According to HSEsol, FeNi3 (space group I4/mmm) has an electronic density of states near the Fermi level (within about 0.2 eV) of 0.314 states/eV per atom, a spin polarisation near the Fermi level of -35.21 % and a highest spin magnetic moment among all atomic sites of 3.393 μ_B. Experiment gives FeNi3 (phase not stated) an ordered moment of 2.97 μB (for Fe, ordered alloy, order about 0.9 assumed, neutron diffraction).
At the optB86b-vdW level, Ti2Ir3CuSi4 (space group P-4m2) (on the lattice of Zr2Ir3CuSi4) shows an electronic density of states near the Fermi level (within about 0.2 eV) of 0.584 states/eV per atom.
According to DFT (LDA), rock-salt HgO (space group Fm-3m) has an electronic density of states near the Fermi level (within about 0.2 eV) of 0.399 states/eV per atom and an average Fermi velocity of 3.124 10⁵ m/s.
According to MS-PBEl, Fe3In (space group P63/mmc) has an electronic density of states near the Fermi level (within about 0.2 eV) of 0.576 states/eV per atom, a spin polarisation near the Fermi level of -16.31 % and a highest spin magnetic moment among all atomic sites of 2.562 μ_B.
According to DFT (r2SCAN), MnFe3Sn4 (space group R3) has an electronic density of states near the Fermi level (within about 0.2 eV) of 0.360 states/eV per atom, a spin polarisation near the Fermi level of -24.60 % and a highest spin magnetic moment among all atomic sites of 3.269 μ_B.
According to hybrid DFT (HSE06), PbZn2SnSe4 (space group Pmmm) has an electronic density of states near the Fermi level (within about 0.2 eV) of 0.145 states/eV per atom.
At the DFT (r2SCAN) level, Nb3WC2N2 (space group P3m1) shows an electronic density of states near the Fermi level (within about 0.2 eV) of 0.218 states/eV per atom.
According to DFT (LDA), LaYLiAl (space group P4mm) has an electronic density of states near the Fermi level (within about 0.2 eV) of 0.720 states/eV per atom and an average Fermi velocity of 2.556 10⁵ m/s.